DFT results

[DFT (r2SCAN)] Nb2MoSe2Te4 [P3m1, trigonal], S-on-Se substitution (site 1 of 2), 1/8 substitution (remark: doubtful: it includes the strain energy of another functional's geometry): substitution energy E_sub = -0.12 eV